First-principles data

HSE06 predicts that Sb replacing Si (SbSi) in β-N₄Si₃ (most favourable atomic arrangement for each defect charge) (remark: not checked against measurements) has a change in defect formation energy at -1.5% volumetric strain under hydrostatic deformation, charge state -1, Fermi level at the VBM of 207 meV, a change in defect formation energy at +1.5% volumetric strain under hydrostatic deformation, charge state -1, Fermi level at the VBM of -218 meV, a formation enthalpy change of the defect in charge state -1 with -2% equibiaxial strain in the (001) plane, Fermi energy at the valence-band edge of 613 meV, a formation enthalpy change of the defect in charge state -1 with +2% equibiaxial strain in the (001) plane, Fermi energy at the valence-band edge of -707 meV, a formation energy at -1% strain under [100] uniaxial stress relative to the unstrained crystal, charge state -1, energetically most favourable orientation, Fermi level at the valence band maximum of -29 meV and a formation energy at +1% strain under [100] uniaxial stress relative to the unstrained crystal, charge state -1, energetically most favourable orientation, Fermi level at the valence band maximum of -229 meV.
RPBE predicts that Ti on Co's site in Co in Fm-3m (remark: this method missed its lab check) has a hydrostatic strain-induced shift in formation energy at ΔV/V = -1.5% of 68 meV, a hydrostatic strain-induced shift in formation energy at ΔV/V = +1.5% of -66 meV, a ΔEf at -2% biaxial strain in the (111) plane of 134 meV, a ΔEf at +2% biaxial strain in the (111) plane of -125 meV, a ΔE^f (σ ∥ [100], ε = -1%) of 12 meV and a ΔE^f (σ ∥ [100], ε = +1%) of -12 meV.
HSE06 gives Ni replacing Ti (NiTi) in anatase (O₂Ti) (most favourable atomic arrangement for each defect charge) (remark: the supercell may bias an open shell's anisotropy; not checked against measurements) a change in defect formation energy at -1.5% volumetric strain under hydrostatic deformation, charge state -1, Fermi level at the VBM of -38 meV, a formation enthalpy change of the defect in charge state -1 with -2% equibiaxial strain in the (001) plane, Fermi energy at the valence-band edge of 228 meV and a change in defect formation energy at -1% strain under uniaxial stress along [100], charge state -1, Fermi level at the VBM of 34 meV.
HSE06 gives the W–vacancy complex (WHf–VHf) in monoclinic ordered Hf₀.₅Zr₀.₅O₂ in Pc, monoclinic (ordered alloy, ground-state structure in each charge state) (remark: not checked against measurements) a change in defect formation energy at -1.5% volumetric strain under hydrostatic deformation, charge state -2, Fermi level at the VBM of 59 meV, a change in defect formation energy at +1.5% volumetric strain under hydrostatic deformation, charge state -2, Fermi level at the VBM of -93 meV, a formation enthalpy change of the defect in charge state -2 with -2% equibiaxial strain in the (001) plane, Fermi energy at the valence-band edge of -83 meV, a change in defect formation energy at -1% strain under uniaxial stress along [100], charge state -2, Fermi level at the VBM of -26 meV and a change in defect formation energy at +1% strain under uniaxial stress along [100], charge state -2, Fermi level at the VBM of -2 meV.
PBEsol gives Ag replacing Co (AgCo) in fluorite-type CoSi₂ in Fm3̄m, cubic (remark: not checked against measurements) a hydrostatic strain-induced shift in formation energy at ΔV/V = -1.5% of 210 meV, a hydrostatic strain-induced shift in formation energy at ΔV/V = +1.5% of -204 meV, a ΔEf at -2% biaxial strain in the (001) plane of 179 meV, a ΔEf at +2% biaxial strain in the (001) plane of -255 meV, a ΔE^f (σ ∥ [100], ε = -1%) of 29 meV and a ΔE^f (σ ∥ [100], ε = +1%) of -37 meV.
HSE06 predicts that Co on Mg's site in MgO in Fm-3m (in its lowest form at each charge) (remark: the supercell may bias an open shell's anisotropy; a doubtful electronic state; not checked against measurements) has a formation energy relative to the unstrained crystal at -1.5% hydrostatic volume strain, defect charge 0 of 11 meV, a formation energy relative to the unstrained crystal at +1.5% hydrostatic volume strain, defect charge 0 of -10 meV, a ΔE_form (-2% biaxial strain, (001) plane, q = 0) of 20 meV, a ΔE_form (+2% biaxial strain, (001) plane, q = 0) of -19 meV, a formation energy relative to the unstrained crystal at -1% strain under [110] uniaxial stress, defect charge 0 of 5 meV and a formation energy relative to the unstrained crystal at +1% strain under [110] uniaxial stress, defect charge 0 of -6 meV.
HSE06 predicts that Cu at a substitutional site (CuSi) in Si (most favourable atomic arrangement for each defect charge) (remark: the spin is unsure) has a formation energy relative to the unstrained crystal at -1.5% hydrostatic volume strain, defect charge 0 of -31 meV, a formation energy relative to the unstrained crystal at +1.5% hydrostatic volume strain, defect charge 0 of 25 meV, an E_f(ε) − E_f(0) for charge state q = 0, biaxial strain ε = -2% in the (001) plane, most favorable orientation of -367 meV, an E_f(ε) − E_f(0) for charge state q = 0, biaxial strain ε = +2% in the (001) plane, most favorable orientation of -184 meV and a strain-induced shift in formation energy for the lowest-energy defect orientation, uniaxial stress along [110], -1% strain, q = 0 of -133 meV.
PBEsol gives vanadium replacing Ta in rock-salt CTa (remark: not checked against measurements) a hydrostatic strain-induced shift in formation energy at ΔV/V = -1.5% of -115 meV, a hydrostatic strain-induced shift in formation energy at ΔV/V = +1.5% of 107 meV, a ΔEf at -2% biaxial strain in the (001) plane of -300 meV, a ΔEf at +2% biaxial strain in the (001) plane of 202 meV, a ΔE^f (σ ∥ [100], ε = -1%) of -60 meV and a ΔE^f (σ ∥ [100], ε = +1%) of 47 meV.
HSE06 gives interstitial H in rhombohedral LaAlO3 in R-3c (in its lowest form at each charge) (remark: rough, as the host's stress is far from linear; not checked against measurements) a change in defect formation energy at -1.5% volumetric strain under hydrostatic deformation, charge state +1, Fermi level at the VBM of 78 meV, a change in defect formation energy at +1.5% volumetric strain under hydrostatic deformation, charge state +1, Fermi level at the VBM of -78 meV, a formation enthalpy change of the defect in charge state +1 with +2% equibiaxial strain in the (001) plane, Fermi energy at the valence-band edge of -118 meV and a formation energy at +1% strain under [100] uniaxial stress relative to the unstrained crystal, charge state +1, energetically most favourable orientation, Fermi level at the valence band maximum of 2 meV.
HSE06 gives Ta on Ga's site in wurtzite GaN in P63mc (in its lowest form at each charge) (remark: not checked against measurements) a change in defect formation energy at -1.5% volumetric strain under hydrostatic deformation, charge state +2, Fermi level at the VBM of 124 meV, a change in defect formation energy at +1.5% volumetric strain under hydrostatic deformation, charge state +2, Fermi level at the VBM of -119 meV, a formation enthalpy change of the defect in charge state +2 with -2% equibiaxial strain in the (001) plane, Fermi energy at the valence-band edge of 436 meV, a formation enthalpy change of the defect in charge state +2 with +2% equibiaxial strain in the (001) plane, Fermi energy at the valence-band edge of -154 meV, a formation energy at -1% strain under [100] uniaxial stress relative to the unstrained crystal, charge state +2, energetically most favourable orientation, Fermi level at the valence band maximum of 147 meV and a formation energy at +1% strain under [100] uniaxial stress relative to the unstrained crystal, charge state +2, energetically most favourable orientation, Fermi level at the valence band maximum of -2 meV.
HSE06 gives the Cl–O complex (Cl_C–Oᵢ) in 4H-CSi (most favourable atomic arrangement for each defect charge) (remark: not checked against measurements) a change in defect formation energy at -1.5% volumetric strain under hydrostatic deformation, charge state +1, Fermi level at the VBM of 402 meV, a change in defect formation energy at +1.5% volumetric strain under hydrostatic deformation, charge state +1, Fermi level at the VBM of -393 meV, a formation energy at -1% strain under [100] uniaxial stress relative to the unstrained crystal, charge state +1, energetically most favourable orientation, Fermi level at the valence band maximum of 148 meV and a formation energy at +1% strain under [100] uniaxial stress relative to the unstrained crystal, charge state +1, energetically most favourable orientation, Fermi level at the valence band maximum of -190 meV.
HSE06 predicts that the B–O complex (B_Ge–Oᵢ) in Ge (most favourable atomic arrangement for each defect charge) has a change in defect formation energy at -1.5% volumetric strain under hydrostatic deformation, charge state -1, Fermi level at the VBM of -31 meV, a change in defect formation energy at +1.5% volumetric strain under hydrostatic deformation, charge state -1, Fermi level at the VBM of 27 meV, a change in defect formation energy at -2% biaxial strain in the (001) plane, most favorable orientation, charge state -1, Fermi level at the VBM of -171 meV, a change in defect formation energy at +2% biaxial strain in the (001) plane, most favorable orientation, charge state -1, Fermi level at the VBM of -151 meV, a formation energy at -1% strain under [110] uniaxial stress relative to the unstrained crystal, charge state -1, energetically most favourable orientation, Fermi level at the valence band maximum of -126 meV and a formation energy at +1% strain under [110] uniaxial stress relative to the unstrained crystal, charge state -1, energetically most favourable orientation, Fermi level at the valence band maximum of -83 meV.
HSE06 gives the N–Cu complex (N_O–Cuᵢ) in quartz (O₂Si) in P3₂21, trigonal (most favourable atomic arrangement for each defect charge) (remark: the supercell may bias an open shell's anisotropy; not checked against measurements) a change in defect formation energy at -1.5% volumetric strain under hydrostatic deformation, charge state +1, Fermi level at the VBM of 37 meV, a change in defect formation energy at +1.5% volumetric strain under hydrostatic deformation, charge state +1, Fermi level at the VBM of -30 meV, a formation enthalpy change of the defect in charge state +1 with -2% equibiaxial strain in the (001) plane, Fermi energy at the valence-band edge of 128 meV, a formation enthalpy change of the defect in charge state +1 with +2% equibiaxial strain in the (001) plane, Fermi energy at the valence-band edge of -101 meV, a formation energy at -1% strain under [100] uniaxial stress relative to the unstrained crystal, charge state +1, energetically most favourable orientation, Fermi level at the valence band maximum of 23 meV and a formation energy at +1% strain under [100] uniaxial stress relative to the unstrained crystal, charge state +1, energetically most favourable orientation, Fermi level at the valence band maximum of -24 meV.
PBEsol predicts that Mg at a substitutional site (MgRh) in Rh (remark: this method missed its lab check) has a hydrostatic strain-induced shift in formation energy at ΔV/V = -1.5% of 45 meV, a hydrostatic strain-induced shift in formation energy at ΔV/V = +1.5% of -51 meV, a ΔEf at -2% biaxial strain in the (111) plane of 68 meV, a ΔEf at +2% biaxial strain in the (111) plane of -116 meV, a ΔE^f (σ ∥ [100], ε = -1%) of 10 meV and a ΔE^f (σ ∥ [100], ε = +1%) of -15 meV.
HSE06 gives the Li–W complex (LiZn–WIn) in monoclinic GaInO₄Zn in P2/m, monoclinic (ordered cations, ground-state configuration in each charge state) (remark: the supercell may bias an open shell's anisotropy; not checked against measurements) a formation energy relative to the unstrained crystal at -1.5% hydrostatic volume strain, defect charge 0 of -86 meV, a ΔE_form (-2% biaxial strain, (001) plane, q = 0) of -87 meV, a formation energy relative to the unstrained crystal at -1% strain under [100] uniaxial stress, defect charge 0 of 4 meV and a formation energy relative to the unstrained crystal at +1% strain under [100] uniaxial stress, defect charge 0 of -2 meV.
HSE06 gives Ir replacing Al (IrAl) in AlN (most favourable atomic arrangement for each defect charge) (remark: not checked against measurements) a change in defect formation energy at -1.5% volumetric strain under hydrostatic deformation, charge state +2, Fermi level at the VBM of 86 meV, a change in defect formation energy at +1.5% volumetric strain under hydrostatic deformation, charge state +2, Fermi level at the VBM of -84 meV, a formation enthalpy change of the defect in charge state +2 with -2% equibiaxial strain in the (001) plane, Fermi energy at the valence-band edge of -43 meV, a formation enthalpy change of the defect in charge state +2 with +2% equibiaxial strain in the (001) plane, Fermi energy at the valence-band edge of 50 meV, a formation energy at -1% strain under [100] uniaxial stress relative to the unstrained crystal, charge state +2, energetically most favourable orientation, Fermi level at the valence band maximum of -17 meV and a formation energy at +1% strain under [100] uniaxial stress relative to the unstrained crystal, charge state +2, energetically most favourable orientation, Fermi level at the valence band maximum of 13 meV.
HSE06 gives an oxygen–yttrium divacancy (VO–VY) in bixbyite O₃Y₂ (most favourable atomic arrangement for each defect charge) (remark: not checked against measurements) a change in defect formation energy at -1.5% volumetric strain under hydrostatic deformation, charge state -1, Fermi level at the VBM of 96 meV, a change in defect formation energy at +1.5% volumetric strain under hydrostatic deformation, charge state -1, Fermi level at the VBM of -114 meV, a change in defect formation energy at -2% biaxial strain in the (001) plane, most favorable orientation, charge state -1, Fermi level at the VBM of 3 meV, a change in defect formation energy at +2% biaxial strain in the (001) plane, most favorable orientation, charge state -1, Fermi level at the VBM of -319 meV, a formation energy at -1% strain under [110] uniaxial stress relative to the unstrained crystal, charge state -1, energetically most favourable orientation, Fermi level at the valence band maximum of -40 meV and a formation energy at +1% strain under [110] uniaxial stress relative to the unstrained crystal, charge state -1, energetically most favourable orientation, Fermi level at the valence band maximum of -85 meV.
HSE06 predicts that N replacing O (NO) in theta-Al₂O₃ (most favourable atomic arrangement for each defect charge) (remark: not checked against measurements) has a change in defect formation energy at -1.5% volumetric strain under hydrostatic deformation, charge state -1, Fermi level at the VBM of 69 meV, a change in defect formation energy at +1.5% volumetric strain under hydrostatic deformation, charge state -1, Fermi level at the VBM of -68 meV, a formation enthalpy change of the defect in charge state -1 with -2% equibiaxial strain in the (001) plane, Fermi energy at the valence-band edge of 169 meV, a formation enthalpy change of the defect in charge state -1 with +2% equibiaxial strain in the (001) plane, Fermi energy at the valence-band edge of -153 meV, a change in defect formation energy at -1% strain under uniaxial stress along [100], charge state -1, Fermi level at the VBM of 30 meV and a change in defect formation energy at +1% strain under uniaxial stress along [100], charge state -1, Fermi level at the VBM of -29 meV.
HSE06 predicts that interstitial H next to interstitial H in monoclinic HfO2 in P21/c (in its lowest form at each charge) (remark: not checked against measurements) has a formation energy relative to the unstrained crystal at -1.5% hydrostatic volume strain, defect charge 0 of 67 meV, a formation energy relative to the unstrained crystal at +1.5% hydrostatic volume strain, defect charge 0 of -58 meV, a ΔE_form (-2% biaxial strain, (001) plane, q = 0) of 167 meV, a formation energy relative to the unstrained crystal at -1% strain under [100] uniaxial stress, defect charge 0 of 3 meV and a formation energy relative to the unstrained crystal at +1% strain under [100] uniaxial stress, defect charge 0 of -6 meV.
PBEsol predicts that an Al vacancy defect (VAl) in CsCl-type AlNi (remark: not checked against measurements) has a hydrostatic strain-induced shift in formation energy at ΔV/V = -1.5% of -99 meV, a hydrostatic strain-induced shift in formation energy at ΔV/V = +1.5% of 89 meV, a ΔEf at -2% biaxial strain in the (001) plane of -114 meV, a ΔEf at +2% biaxial strain in the (001) plane of 60 meV, a ΔE^f (σ ∥ [100], ε = -1%) of -15 meV and a ΔE^f (σ ∥ [100], ε = +1%) of 12 meV.
HSE06 gives Cu replacing In (CuIn) in InP (most favourable atomic arrangement for each defect charge) a change in defect formation energy at -1.5% volumetric strain under hydrostatic deformation, charge state -1, Fermi level at the VBM of -111 meV, a change in defect formation energy at +1.5% volumetric strain under hydrostatic deformation, charge state -1, Fermi level at the VBM of 104 meV, a change in defect formation energy at -2% biaxial strain in the (001) plane, most favorable orientation, charge state -1, Fermi level at the VBM of -280 meV, a change in defect formation energy at +2% biaxial strain in the (001) plane, most favorable orientation, charge state -1, Fermi level at the VBM of -110 meV, a formation energy at -1% strain under [110] uniaxial stress relative to the unstrained crystal, charge state -1, energetically most favourable orientation, Fermi level at the valence band maximum of -123 meV and a formation energy at +1% strain under [110] uniaxial stress relative to the unstrained crystal, charge state -1, energetically most favourable orientation, Fermi level at the valence band maximum of -28 meV.
PBEsol predicts that Sb at a substitutional site (SbAg) in Ag (remark: this method missed its lab check) has a hydrostatic strain-induced shift in formation energy at ΔV/V = -1.5% of 90 meV, a hydrostatic strain-induced shift in formation energy at ΔV/V = +1.5% of -85 meV, a ΔEf at -2% biaxial strain in the (111) plane of 146 meV, a ΔEf at +2% biaxial strain in the (111) plane of -105 meV, a ΔE^f (σ ∥ [100], ε = -1%) of 9 meV and a ΔE^f (σ ∥ [100], ε = +1%) of -10 meV.
HSE06 predicts that interstitial H in HfSiO4 in I41/amd (in its lowest form at each charge) (remark: not checked against measurements) has a change in defect formation energy at -1.5% volumetric strain under hydrostatic deformation, charge state -1, Fermi level at the VBM of 59 meV, a change in defect formation energy at +1.5% volumetric strain under hydrostatic deformation, charge state -1, Fermi level at the VBM of -63 meV, a formation enthalpy change of the defect in charge state -1 with -2% equibiaxial strain in the (001) plane, Fermi energy at the valence-band edge of -44 meV, a formation enthalpy change of the defect in charge state -1 with +2% equibiaxial strain in the (001) plane, Fermi energy at the valence-band edge of 27 meV, a formation energy at -1% strain under [100] uniaxial stress relative to the unstrained crystal, charge state -1, energetically most favourable orientation, Fermi level at the valence band maximum of -34 meV and a formation energy at +1% strain under [100] uniaxial stress relative to the unstrained crystal, charge state -1, energetically most favourable orientation, Fermi level at the valence band maximum of -14 meV.
PBEsol gives Fe at a substitutional site (FeTi) in hcp Ti (remark: this method missed its lab check) a hydrostatic strain-induced shift in formation energy at ΔV/V = -1.5% of -79 meV, a hydrostatic strain-induced shift in formation energy at ΔV/V = +1.5% of 75 meV, a ΔEf at -2% biaxial strain in the (001) plane of -77 meV, a ΔEf at +2% biaxial strain in the (001) plane of 7 meV, a ΔE_form (-1% strain, uniaxial stress ∥ [100], most stable orientation) of -28 meV and a ΔE_form (+1% strain, uniaxial stress ∥ [100], most stable orientation) of -38 meV.